First-principles data

formula  symmetry  system  theory  remark  energy of formation [eV]
NaAgF2  P6_3/mmc, hexagonal  neutral fluorine vacancy (VF), 32-atom cell, μi = μi(pure element)  PBEsol  -  3.60
MgIn5Se8  I-4m2, tetragonal  neutral indium vacancy (VIn) (4-fold site), 28-atom cell, μi = μi(pure element)  r2SCAN  -  1.11
HgZn2SeTe2  P3m1, trigonal  neutral copper in an interstitial position (Cu_i), 36-atom cell, μi = μi(pure element)  LDA  doubtful: it includes the strain energy of another functional's geometry  1.30
YScAl2N4  P2/m, monoclinic  neutral aluminum-on-yttrium antisite (AlY), 32-atom cell, μi = μi(pure element)  PET-OMat-S (machine-learned potential)  -  0.82